compound; space group; system; theory; remark; result
ZrTiC; No. 12; -; HSE; -; computed Eg 0.00 eV
Mg3HgS4; P-43m; -; PBEsol+D4; -; volume per atom 22.8 Å³/atom
Ti₂Ir₂BiSb; No. 115; cell parameters taken from Hf₂Ir₂BiSb; rSCAN; -; computed Eg 0.97 eV
Ca2MgIn3Zn4; C222; -; DFT-LDA; -; enthalpy of formation -0.30 eV/atom
BeInAlS4; I-4; -; r²SCAN+rVV10; doubtful; hole effective mass mh* harmonically averaged over directions 0.700 m₀
BaSi₂; No. 191; -3% equibiaxial strain in (112̄0), other strain components zero; rSCAN; -; "density of states N(E) averaged over approximately EF ± 0.2 eV 0.537 states/eV per atom; average Fermi velocity 5.848 10⁵ m/s"
RaNaSF; No. 129; -; HISS; -; bulk modulus 42 GPa
V₃Mo₃Au₂; No. 155; -; DFT-LDA; -; net magnetic moment μ 0.17 Bohr magnetons per atom
In₃GaAs₄; No. 115; -; BEEF-vdW; -; lowest optical phonon frequency at Γ (imaginary shown as negative) 43.37 cm^-1
ZrTiHfN₃; No. 44; -; AM05; doubtful: it includes the strain energy of another functional's geometry; enthalpy of formation -2.04 eV/atom
HfTiSn₂C₄; No. 156; -; GGA-PBEsol; -; lowest optical phonon frequency at Γ (imaginary shown as negative) 59.17 cm^-1
Ge₂Sn₄Se₅Te; No. 156; -1.5% equibiaxial strain in (112̄0), other strain components zero; GGA-PBEsol; without LO-TO splitting; highest optical phonon frequency at Γ 173 cm^-1
In₄GaAs₄P; No. 44; -; r²SCAN; -; volume per atom 26.7 Å³/atom
LaPt₃B; No. 99; -; PET-OMAD-S (machine-learned potential); -; lowest optical phonon frequency at Γ (imaginary shown as negative) 73.96 cm^-1
MoSSe; No. 8; +2.25% (100) biaxial strain; GFN1-xTB (tight binding); doubtful: it relaxed to a cell whose proportions differ from the given one's by over 8%; volume per atom 19.6 Å³/atom
Cs₄Na₄PoTe₃; No. 107; -; r²SCAN; -; "hole effective mass mh* harmonically averaged over directions 0.948 m₀; maximum zone-centre vibrational frequency of the computational cell 177.2 cm^-1; mixing energy relative to CsNaPo and CsNaTe in the P4/nmm structure 1.120 meV atom⁻¹"